First-principles data

bare, unpassivated (110) RuAl, O atom (in Cl2MoO2; bonded to Mo, and to Al of the surface) of reacted MoO2Cl2 (split into Cl2MoO (on Al and Ru) and O (on Al and Ru)), coverage 1.00 per nm²
functional: PBEsol ΔSCF on r2SCAN+rVV10 geometries
remark: its lab check passed, but had no case like this; other products may be lower
binding energy Eb of the oxygen 1s level with respect to the Fermi energy after calibration to one experimental line: 530.39 eV

hydroxylated m-HfO₂(1̄11) slab with 2.3 singly coordinated and 2.3 bridge-bonded OH groups per nm² of surface, surface O atom (bonded to 3 Hf, and to Mo of the adsorbate; 1.1 Å below the adsorbate-free surface's top heavy atom) beside the adsorbed product of the step O-H* + MoOCl4 → O-MoOCl3* + HCl, coverage 0.76 per nm²
functional: r2SCAN ΔSCF on r2SCAN+rVV10 geometries
remark: its lab check passed, but had no case like this; the product may have lower forms
O 1s core ionization energy (relative to the vacuum level of the surface with no adsorbate, calibrated using one experimental peak): 535.23 eV
ΔBE(O 1s) vs. the substrate peak: 0.03 eV
O 1s initial-state shift vs. the substrate line: 0.13 eV
core-hole screening contribution to the O 1s BE shift relative to the substrate signal: -0.10 eV